Computed values

one-shot HSE06 on r2SCAN+rVV10 orbitals and geometries gives a substrate-free HfO2 film 8 cation layers thick, cut parallel to the (010) plane of the monoclinic P21/c crystal (no adsorbates) (remark: not checked against measurements; the k-mesh can miss a band edge) an ionisation energy (mean of both faces) of 9.04 eV, an electron affinity (mean of both faces) of 3.49 eV and a calculated band gap (counting any surface states) of 5.55 eV.
r2SCAN+rVV10 gives a substrate-free Hf0.5Zr0.5O2 film 6 cation layers thick, cut parallel to the (001) plane of the monoclinic P21/c crystal (Hf planes alternating with Zr planes, each surface with 1 excess O bound as peroxo species per 27 Å² cell) (remark: not checked against measurements; the k-mesh can miss a band edge) an ionisation energy (face with the higher vacuum level) of 7.12 eV, an ionisation energy (face with the lower vacuum level) of 6.78 eV, an electron affinity (face with the higher vacuum level) of 3.51 eV, an electron affinity (face with the lower vacuum level) of 3.17 eV and a calculated band gap (counting any surface states) of 3.61 eV.
r2SCAN+rVV10 gives an unsupported (100) nanosheet comprising 4 cationic layers of t-ZrO2 (P42/nmc) (3.6 x 3.6 x 5.2 Å reference cell for hkl, uncovered surfaces) (remark: not checked against measurements; the film left that phase as it relaxed, and what it became depends on the search; the k-mesh can miss a band edge) an ionisation energy (mean of both faces) of 6.13 eV, an electron affinity (mean of both faces) of 2.14 eV and a calculated band gap (counting any surface states) of 3.99 eV.